At the r²SCAN level, phosphorus on the germanium site (P_Ge) (next to 4 Si) in Ge5Si3Sn2 (Imm2) (20% P) shows a calculated E_gap (HOMO-LUMO) of 0.000 eV.

According to PBEsol, iron on the gallium site (Fe_Ga) (site 1 of 3) in As6Ga5In (Pmm2) (1 in 10) (remark: doubtful: the moment doesn't fit the electron count, so bands are partly filled on this k-mesh) has a calculated E_gap (HOMO-LUMO) of 0.000 eV.

According to PBEsol0, a neutral tellurium vacancy (V_Te) (site 2 of 3) in Mg7SeTe6 (R-3m) (42-atom cell) has a calculated E_gap (HOMO-LUMO) of 0.338 eV.

At the PBEsol level, indium on the tin site (In_Sn) (next to 1 Ge and 3 Si) in Ge5SiSn2 (P3m1) (25% In) shows a calculated E_gap (HOMO-LUMO) of 0.000 eV.